Relaxed structures from a DFT study of interstitial H near the interface of amorphous Y2O3 on amorphous SiO2

They can include metastable forms and reference structures, such as a clean host or a free molecule. Learned potentials proposed many of the starting structures, and made any amorphous part.

A periodic cell (HO260Si70Y80, charge -2, net moment 1 μB), relaxed in HSE06:
411
Lattice="11 11 0 -11 11 0 0 0 24.2653" pbc="T T T"
Y -9.761 11.936 0.02
Si 1.247 5.861 0.152
Si 1.256 16.844 0.182
Y -1.938 6.707 0.45
O -0.23 5.286 0.493
Y -3.689 9.649 0.508
Y 7.34 9.615 0.493
O -0.565 13.263 0.532
Y -1.935 17.645 0.478
O -0.552 2.273 0.551
O 6.985 7.517 0.626
Si -6.708 11.883 0.625
Si 4.322 11.888 0.551
O -0.212 16.259 0.555
O 1.327 7.399 0.684
O -4.035 7.547 0.66
O 1.336 18.388 0.708
O 2.375 5.099 1.029
O -2.264 11.265 1.03
O 5.732 11.288 1.002
O 8.74 11.26 0.996
O 2.407 16.076 1.01
O -5.291 11.304 1.065
Y 5.177 6.648 1.176
Y -5.854 6.665 1.194
O -5.479 15.539 1.239
O 5.532 15.551 1.221
O -1.838 8.599 1.464
O -1.826 19.551 1.482
O 3.335 12.606 1.642
O -3.025 3.066 1.675
O 3.861 8.328 1.695
O -7.144 8.369 1.698
O -7.724 12.571 1.72
O -3.045 14.035 1.705
O -10.186 11.054 1.907
O 0.841 11.056 1.854
Y -7.241 14.716 2.129
Y 3.784 14.738 2.162
Y -0.886 3.982 2.291
Y -0.934 14.906 2.322
O -2.336 5.848 2.36
O -2.378 16.801 2.378
O 6.849 9.613 2.592
O -4.159 9.652 2.613
Y 7.156 12.072 2.636
Y -3.81 12.06 2.716
Y 2.117 7.047 2.808
Y -0.795 10.009 2.814
Y 2.123 18.131 2.842
Y -0.828 20.98 2.8
O -5.446 13.63 3.108
O 5.61 13.656 3.098
Y -4.034 4.419 3.202
Y -3.337 7.744 3.153
Y 7.666 7.713 3.188
Y -4.061 15.378 3.247
O -5.057 6.434 3.287
O 5.914 6.419 3.311
Y 1.925 12.103 3.4
Y -9.134 12.062 3.486
O 0.459 2.811 3.558
O 0.492 13.852 3.55
O 3.376 16.306 3.607
O 3.323 5.194 3.658
O 0.522 5.669 3.698
O 0.749 8.569 3.668
Y 4.82 9.398 3.658
Y -6.118 9.48 3.742
O 0.552 16.809 3.799
O 0.791 19.678 3.766
O 8.89 11.501 3.939
O -2.085 11.504 3.997
O -2.18 3.798 4.338
O -1.921 8.743 4.432
O 3.34 10.724 4.37
O -2.224 14.714 4.372
O 3.393 7.896 4.467
O -7.569 7.981 4.475
O -7.617 10.828 4.502
O 6.083 11.341 4.465
O -1.936 19.776 4.461
O -4.834 11.354 4.57
O 3.033 13.6 4.73
O -8.077 13.568 4.832
Y -0.548 7.133 4.888
Y 1.667 4.346 5.03
Y 1.728 15.389 4.979
Y -0.497 18.252 5.006
Y -1.042 2.042 5.101
O 0.757 11.345 5.067
Y 4.577 6.159 5.195
O 6.337 8.403 5.234
Y -0.952 12.981 5.246
Y -5.969 13.114 5.164
Y 5.115 13.169 5.172
Y 4.63 17.242 5.184
O -4.662 8.367 5.26
O -10.33 11.375 5.291
O 6.022 15.299 5.345
Y 1.936 9.371 5.382
Y 7.612 10.259 5.412
O -4.99 15.246 5.39
Y -8.959 9.386 5.491
Y -3.262 10.19 5.506
O -1.844 6.21 6.338
O 0.608 14.223 6.447
O -1.816 17.305 6.41
O 0.448 3.04 6.531
Y -3.066 4.44 6.507
O 2.97 5.415 6.527
O 0.764 7.718 6.47
Y -3.027 15.518 6.535
O 2.999 16.515 6.481
O 8.222 13.107 6.551
O 0.726 18.961 6.641
Y 2.063 12.485 6.705
Y -8.914 12.48 6.772
O -2.33 13.479 6.963
O 4.286 12.53 7.148
O -6.744 12.582 7.167
H 0.085 12.159 7.332
O 4.143 8.198 7.376
O -6.899 8.26 7.371
O 6.609 10.456 7.432
Y -4.597 7.985 7.517
Y 6.317 8.018 7.474
O 2.127 10.396 7.467
O -4.499 10.519 7.476
O -8.868 10.447 7.554
O -4.393 5.821 7.92
Y 2.275 7.016 7.909
O -4.386 16.898 7.929
Y 2.33 18.014 7.963
Y -1.126 6.776 8.321
O -2.521 8.572 8.316
Y 0.027 10.328 8.348
Y 0.038 20.969 8.338
Y -6.654 10.283 8.408
Y 4.271 10.313 8.377
Y -3.299 12.159 8.42
Y 7.635 12.187 8.397
Y -1.046 17.716 8.418
O -2.037 19.919 8.407
Y -0.263 14.124 8.492
Y -0.118 3.274 8.631
O -1.983 4.479 8.575
O 0.789 5.362 8.727
O -1.957 15.629 8.678
O 0.801 16.333 8.656
Y -6.741 13.907 8.847
Y 4.245 13.867 8.839
O -1.126 1.162 8.921
O 2.061 2.244 8.937
O 2.112 13.186 8.948
O 0.414 8.263 9.055
O -1.243 12.172 9.249
O 0.567 19.122 9.197
O -4.524 13.908 9.366
O 6.486 13.886 9.357
O -5.233 8.712 9.546
O 5.824 8.777 9.516
Y -3.784 4.944 9.8
Y -3.793 15.975 9.812
O -6.472 12.097 9.922
O 4.574 12.066 9.912
O 2.684 7.04 10.223
Y -3.274 9.032 10.327
Y 7.795 9.095 10.298
O 3.173 9.754 10.303
O 2.729 17.965 10.287
O -2.427 6.827 10.368
O -7.806 9.717 10.395
O -10.337 10.631 10.354
O 0.662 10.704 10.421
O -2.452 17.902 10.373
O -3.379 11.196 10.53
O 7.719 11.257 10.468
O 3.589 4.194 10.607
O 3.581 15.132 10.623
Y 1.563 16.146 10.599
Y 1.604 5.228 10.675
Y -8.483 11.779 10.838
O 0.124 3.432 10.931
Y 2.507 11.834 10.855
O 0.117 14.403 10.906
Y 1.232 8.634 10.979
O -5.509 5.945 11.052
O 5.47 6.016 11.06
Y 4.501 8.085 11.11
Y 9.869 11.744 11.081
Y 1.306 19.592 11.104
Y -6.491 8.01 11.164
Y -1.201 11.716 11.283
O -0.039 6.521 11.49
Y -4.899 12.607 11.461
Y 6.126 12.586 11.472
O -0.062 17.477 11.462
O -1.282 9.399 11.611
O -1.29 20.475 11.64
Si 4.638 4.79 11.722
Si -1.62 6.372 11.698
Si 4.635 15.739 11.726
Si -1.642 17.4 11.694
O -2.264 4.875 11.884
O -2.328 15.918 11.88
O -2.771 13.3 12.116
O 8.275 13.281 12.083
O -5.359 14.634 12.141
O 5.64 14.583 12.152
O 0.832 1.465 12.384
O -4.639 8.982 12.419
O 6.392 9.064 12.386
Si 0.457 3.009 12.466
O 0.822 12.488 12.456
Si 0.438 14.032 12.451
O -6.904 11.946 12.579
O 4.112 11.942 12.564
O -7.972 8.385 12.847
O 3.024 8.42 12.797
Si -2.298 3.58 12.901
O 1.623 4.066 12.934
O 3.664 5.476 12.915
Si -2.332 14.618 12.896
O 1.608 15.089 12.911
O 3.695 16.449 12.933
O -2.08 7.297 12.975
O -2.059 18.337 12.974
Si -1.494 8.81 13.094
Si -1.484 19.855 13.109
O -0.792 3.324 13.442
O -0.818 14.377 13.414
Si 2.362 5.213 13.833
O -0.029 8.716 13.786
Si -4.153 9.692 13.778
Si 6.857 9.721 13.782
O -2.51 9.84 13.817
Si 2.36 16.217 13.815
O 0.003 19.733 13.766
O 8.498 9.844 13.88
O -4.791 11.23 13.857
O 6.216 11.259 13.872
O 1.312 6.444 14.018
Si -6.439 11.475 14.023
Si 4.563 11.487 14.017
O 1.316 17.458 14.003
O -3.187 4.024 14.155
O -3.203 15.044 14.166
Si 3.421 8.626 14.328
Si -7.568 8.61 14.373
O -6.943 10.064 14.581
O 4.058 10.072 14.562
Si 0.823 7.781 14.809
Si 0.827 18.786 14.809
O 4.423 7.479 14.928
O -6.556 7.475 14.969
O 6.539 8.895 15.145
O -4.185 6.268 15.208
O -4.429 8.884 15.162
O -6.885 12.523 15.176
O 4.094 12.536 15.158
O -4.205 17.281 15.195
O 2.672 4.747 15.336
O 2.109 8.596 15.281
O 2.652 15.755 15.325
O 2.115 19.58 15.318
Si -3.657 4.777 15.48
Si -3.673 15.797 15.488
Si -5.099 7.509 15.678
Si 5.872 7.518 15.655
O 0.085 4.217 15.953
O 0.068 15.232 15.953
O -0.045 7.512 16.133
O 6.115 14.934 16.084
O -4.898 14.95 16.095
O -0.063 18.525 16.12
Si 1.639 4.138 16.417
Si 1.624 15.149 16.412
O 1.977 2.576 16.478
O -2.413 4.793 16.534
O 1.964 13.587 16.476
O -2.428 15.816 16.542
Si -7.651 12.749 16.577
Si 3.336 12.759 16.563
O -1.609 2.287 16.843
O -1.626 13.307 16.839
Si -1.166 3.839 16.913
Si -1.181 14.858 16.914
O -5.205 7.459 17.313
O 5.765 7.458 17.29
O -8.14 11.403 17.311
O 2.85 11.409 17.293
O -4.127 12.694 17.31
O 6.879 12.688 17.311
Si -5.09 14.017 17.379
Si 5.91 14.008 17.372
O -6.638 13.623 17.479
O 4.36 13.624 17.461
O -1.911 8.494 17.646
Si -0.427 18.898 17.646
O -1.923 19.49 17.64
Si -0.416 7.896 17.652
O 1.734 4.949 17.822
O 1.724 15.949 17.823
Si -2.608 12.569 17.894
Si 8.396 12.562 17.898
O -6.821 9.327 17.978
O 4.163 9.324 17.958
O -4.202 9.707 18.102
O 6.786 9.695 18.1
O -2.06 11.079 18.122
O 8.928 11.069 18.145
O -0.636 4.053 18.439
Si -5.413 8.674 18.37
Si 5.567 8.667 18.355
O 0.536 8.951 18.427
O -0.65 15.059 18.442
O 0.518 19.952 18.433
O -0.338 6.557 18.514
Si -2.656 9.637 18.5
Si 8.33 9.623 18.504
O -0.342 17.559 18.504
Si -7.555 10.625 18.584
Si 3.444 10.631 18.561
O 6.337 14.844 18.692
O -4.653 14.853 18.695
Si 0.448 5.188 18.806
Si 0.439 16.19 18.809
O 4.52 11.618 19.242
O -6.5 11.622 19.282
O -2.617 13.318 19.332
O 8.394 13.332 19.323
O -8.608 10.13 19.696
O 2.399 10.149 19.689
Si 1.112 9.208 19.926
Si -3.822 14.212 19.932
Si 7.175 14.205 19.926
Si 1.094 20.204 19.933
O -5.387 8.435 19.973
O 5.589 8.42 19.958
O 8.481 9.237 20.077
O -2.506 9.272 20.078
O 0.929 5.216 20.33
O 0.909 16.219 20.336
O 1.393 7.806 20.703
Si -5.981 12.118 20.723
Si 5.011 12.114 20.692
O -4.834 13.248 20.724
O 6.186 13.214 20.711
O 1.359 18.806 20.724
O 0.067 10.054 20.831
O 0.059 21.062 20.84
O -3.275 4.372 20.866
O -3.249 15.378 20.859
O 3.318 6.059 21.038
O 3.291 17.078 21.049
Si 1.734 6.296 21.231
O -2.619 6.89 21.301
Si 1.706 17.296 21.252
Si -5.512 9.201 21.427
Si 5.459 9.184 21.413
O -5.321 10.814 21.369
O 5.623 10.799 21.364
O 3.763 12.806 21.426
O -2.603 17.886 21.375
Si -2.683 8.492 21.464
Si 8.304 8.493 21.483
O -7.226 12.768 21.501
O -5.12 6.102 21.632
O 5.895 6.076 21.655
Si -3.576 5.659 21.793
Si -3.559 16.636 21.822
Si 4.396 5.782 22.216
O -6.796 8.831 22.213
O 4.181 8.787 22.195
O -4.07 8.877 22.227
O 6.902 8.876 22.217
Si 4.388 16.802 22.21
Si -0.284 10.012 22.42
Si -0.291 21.035 22.429
O -6.593 15.166 22.488
O 4.415 15.186 22.471
O -1.53 8.916 22.551
O -1.564 19.971 22.57
Si 3.672 13.763 22.737
O 1.341 6.044 22.766
Si -7.341 13.754 22.786
O 1.312 17.039 22.787
O -0.788 11.431 23.037
O 10.234 11.469 23.034
O -3.219 5.277 23.311
O 1.033 9.749 23.255
O -2.94 12.879 23.326
O 8.086 12.923 23.312
O 2.236 13.697 23.349
O -3.214 16.218 23.333
O 1.014 20.751 23.278
O 2.22 2.703 23.394
O 4.062 17.607 23.543
O 4.063 6.583 23.55
O 4.794 13.153 23.821
Y -8.105 8.709 23.945
Y 2.896 8.706 23.941
O -6.25 13.174 23.919
O -7.674 10.889 24.106
O 3.341 10.881 24.066
Y 6.83 14.412 24.125
Y 1.247 11.94 24.24
Si -1.716 12.331 24.17
Si 9.295 12.358 24.165
Y -4.182 14.37 24.163
